Computed values

Q: What does PBEsol ΔSCF on r²SCAN+rVV10 geometries give for a C atom (bonded to 3 H and C) of intact adsorbed BuNH2 on dried amorphous SiO2, with strained, exposed Si and 1.4 free OH per nm² (coverage 0.69 per nm²) (remark: not checked against measurements; one small patch, and a learned potential made the glass; the surface is metastable, as it has a lower form)?
A: The core-level C 1s binding-energy shift (relative to C bonded to 3 H and C in gaseous BuNH2) is -0.21 eV.

Task: estimate the PBEsol ΔSCF on r²SCAN+rVV10 geometries result for a C atom (bonded to H, 2 C and Mo, and to Mo of the surface; C-C 1.43 to 1.48 Å, C-Mo 2.24 Å, C-surface Mo 2.32 Å) of intact adsorbed Mo(C6H6)2 on bare Mo(110) (coverage 0.89 per nm²) (remark: not checked against measurements; partly dissociated, with a bond stretched by over 18%; at best metastable, as a reacted form is lower).
Answer: core-level C 1s binding-energy shift (relative to C bonded to H, 2 C and Mo in gaseous Mo(C6H6)2, after adding the adsorbate-free surface's work function) -0.53 eV

Task: estimate the PBEsol ΔSCF on r²SCAN+rVV10 geometries result for a C atom (in C3H9Si; bonded to 3 H and Si; one of 3 alike) of the adsorbed product of the step O-H* + SiMe3(NMe2) → O-SiMe3* + HNMe2 on hydroxylated monoclinic HfO2(-111), with 2.3 terminal OH and 2.3 bridging OH per nm² (coverage 0.76 per nm²) (remark: not checked against measurements; the product may have lower forms).
Answer: C 1s core-level shift (CLS) from the C site with 3 H and one Si as nearest neighbors in an isolated DMATMS molecule -0.48 eV

Task: estimate the HSE06 ΔSCF on r²SCAN+rVV10 geometries result for a C atom (in C2H7GaN; bonded to 3 H and C) of the adsorbed product of the step N-GaEt2* + NH3 → N-GaEt(NH2)* + C2H6 (earlier: GaEt3 binds at N-H and loses Et as C2H6) on (0001) surface of β-Si3N4 with NH2 and NH coverages of 6.0 and 6.0 nm⁻² (at a coverage of 0.67/nm²) (remark: not checked against measurements; the product may have lower forms).
Answer: ΔBE(C 1s) vs. C bonded to 3 H and C in GaEt3(g) -1.45 eV